First-principles data

Compound; Space group; Case; Functional; Result
IrLi2Mg; P4/mmm, tetragonal; -; hybrid DFT (HSE06); formation energy per atom -0.11 eV atom⁻¹
KOTl; C2/m, monoclinic; -3.6% strain applied along the [010] axis; GW (G₀W₀@HSE06); calculated direct gap Eg,dir 3.129 eV